Within GGA-PBEsol, 3R-CaSi2 [R-3m] is found to have a resistivity times mean free path, ρλ (in the basal plane) of 38.29 10⁻¹⁶ Ω m² and a resistivity times mean free path, ρλ (along c) of 33.95 10⁻¹⁶ Ω m².
Within GGA-PBE, tetragonal HfZrCN [P4/mmm] is found to have a resistivity times mean free path, ρλ (in the basal plane) of 11.91 10⁻¹⁶ Ω m² and a resistivity times mean free path, ρλ (along c) of 10.73 10⁻¹⁶ Ω m².
tetragonal Al (aluminium) [I4$_{1}$/amd] was studied in r²SCAN, where its resistivity times mean free path, ρλ (in the basal plane) equals 5.114 10⁻¹⁶ Ω m² and its resistivity times mean free path, ρλ (along c) equals 4.551 10⁻¹⁶ Ω m².
α-Ti [P63/mmc] (+1.5% biaxial strain in the (0001) plane) was studied in PW91, where its resistivity times mean free path, ρλ (in the basal plane) equals 11.96 10⁻¹⁶ Ω m², its resistivity times mean free path, ρλ (along c) equals 10.78 10⁻¹⁶ Ω m², its energy relative to the unstrained cell equals 3.730 meV/atom and its mean in-plane stress, positive in tension equals 2.778 GPa.
B1 hafnium(III) nitride (+1% uniaxial strain along [001]) was studied in optB86b-vdW, where its resistivity times mean free path, ρλ (in the basal plane) equals 6.492 10⁻¹⁶ Ω m², its resistivity times mean free path, ρλ (along c) equals 6.728 10⁻¹⁶ Ω m², its energy relative to the unstrained cell equals 1.925 meV/atom and its uniaxial stress, positive in tension equals 5.514 GPa.
Within BLYP, AlB2-type yttrium diboride (at 12 GPa) is found to have a resistivity times mean free path, ρλ (in the basal plane) of 10.55 10⁻¹⁶ Ω m² and a resistivity times mean free path, ρλ (along c) of 14.59 10⁻¹⁶ Ω m².
Within r²SCAN, hexagonal close-packed osmium is found to have a resistivity times mean free path, ρλ (in the basal plane) of 6.520 10⁻¹⁶ Ω m² and a resistivity times mean free path, ρλ (along c) of 4.342 10⁻¹⁶ Ω m².
Within GGA-PBEsol, trigonal TaWN [P3m1] (on the lattice of TaWC) is found to have a resistivity times mean free path, ρλ (in the basal plane) of 7.001 10⁻¹⁶ Ω m² and a resistivity times mean free path, ρλ (along c) of 5.473 10⁻¹⁶ Ω m².